Computed values

| crystal | space group | expt. | theory | result |
|---|---|---|---|---|
| Cl2 Mg1 P2 Si2 | R-3m | - | r2SCAN+rVV10 | shear modulus 22 GPa; Young's modulus 55 GPa |
| Mg2Al3Si5 (magnesium aluminum silicide) | Pm | - | r²SCAN | shear modulus 31 GPa; Young's modulus 80 GPa |
| RaIn4Se7 (radium indium selenide) | Pmn2_1 | - | r²SCAN | shear modulus 9 GPa; Young's modulus 25 GPa |
| Ca6 F1 N1 Sn2 | Fm-3m | - | r²SCAN | shear modulus 43 GPa; Young's modulus 100 GPa |
| Hg1 I2 In2 S3 | C2 | - | r2SCAN+rVV10 | shear modulus 11 GPa; Young's modulus 29 GPa |
| BeAlBS4 | I-4 | - | r²SCAN | shear modulus 54 GPa; Young's modulus 133 GPa |
| CsCl-type LuCu | - | - | r2SCAN+rVV10 | shear modulus 47 GPa; Young's modulus 120 GPa |
| Pb6TeO12 | R3 | - | r²SCAN | shear modulus 37 GPa; Young's modulus 100 GPa |
| K2GeTe4 | Pnma | - | r²SCAN | shear modulus 10 GPa; Young's modulus 24 GPa |
| NdYIn2O6 (neodymium yttrium indium oxide) | P31m | - | r2SCAN+rVV10 | shear modulus 61 GPa; Young's modulus 161 GPa |
| Ge8 Ir8 Nb3 Ta3 V2 | Pm | - | r²SCAN | shear modulus 99 GPa; Young's modulus 260 GPa |
| Al3 Ga3 Os4 Ru5 Si9 | P-1 | - | r²SCAN | shear modulus 120 GPa; Young's modulus 302 GPa |
| Ni2Be2P (nickel beryllium phosphide) | P3m1 | - | r²SCAN | shear modulus 93 GPa |
| CaThNb2O8 (calcium thorium niobium oxide) | C2 | - | r²SCAN | shear modulus 53 GPa; Young's modulus 139 GPa |
| Cu4 K1 S1 Te2 | P4/mmm | - | GGA-PBEsol | shear modulus 15 GPa; Young's modulus 41 GPa |
| sinoite (disilicon dinitride oxide) | - | shear modulus = 100 GPa (ceramic, 99.6% dense), Young's modulus = 230 GPa (ceramic, extrapolated to zero porosity, MgO additive, ultrasonic phase comparison) | r²SCAN | shear modulus 102 GPa; Young's modulus 244 GPa |
| Li1 Mg1 N4 W1 Y1 | I-4 | - | r²SCAN | shear modulus 35 GPa; Young's modulus 92 GPa |
| YInSe3 (yttrium indium selenide) | R3m | - | r2SCAN+rVV10 | shear modulus 19 GPa; Young's modulus 47 GPa |
| AlHfMo3O8 | P63mc | - | r2SCAN+U | shear modulus 65 GPa; Young's modulus 173 GPa |
| Ba2Mg4BiSb3 (barium magnesium bismuth antimonide) | P-3m1 | - | r²SCAN | shear modulus 27 GPa; Young's modulus 65 GPa |
| graftonite-type ferrous phosphate | - | - | r2SCAN+U | shear modulus 35 GPa; Young's modulus 94 GPa |
| Ag1 Ba4 Ge1 Hg1 Sb1 | R3m | - | r²SCAN | shear modulus 19 GPa; Young's modulus 47 GPa |
| Li2CuTaS4 (lithium copper tantalum sulfide) | P-42m | - | r²SCAN | shear modulus 10 GPa; Young's modulus 25 GPa |
| Ca2LaTi3N6 (calcium lanthanum titanium nitride) | Pmmn | - | r²SCAN | shear modulus 76 GPa; Young's modulus 195 GPa |
| AlTa2O6 (aluminum tantalum oxide) | P4_2/mnm | - | r2SCAN+rVV10 | shear modulus 130 GPa; Young's modulus 336 GPa |
| As2 Eu1 Ga1 Si5 Zn1 | P-3m1 | - | r²SCAN | shear modulus 53 GPa; Young's modulus 129 GPa |
| intermetallic RhIrAl6 | P-6m2 | - | r²SCAN | shear modulus 67 GPa; Young's modulus 176 GPa |
| intermetallic VW7 | Im-3m | - | r2SCAN+rVV10 | shear modulus 150 GPa; Young's modulus 388 GPa |
| MnPtAs (manganese platinum arsenide) | F-43m | - | r²SCAN | shear modulus 21 GPa; Young's modulus 60 GPa |
| ScTiN2 (scandium titanium nitride) | Fd-3m | - | r²SCAN | shear modulus 194 GPa; Young's modulus 463 GPa |
| Pt2TiO6 (platinum titanium oxide) | Pnma | - | r2SCAN+U | shear modulus 55 GPa; Young's modulus 142 GPa |
| La5Mg | P4/mmm | - | GGA-PBEsol | shear modulus 18 GPa; Young's modulus 44 GPa |